First-principles data

1. Si7C [I-42m, No. 121], (100)-oriented surface, 10.3 Å thick layer: HSE06 (remark: doubtful: it includes the strain energy of another functional's geometry) surface energy γ 1.88 J/m²
2. Co2Ag2Cu [R3m, No. 160], (11-20)-oriented surface, 5.3 Å thick layer: r2SCAN surface energy γ 1.32 J/m²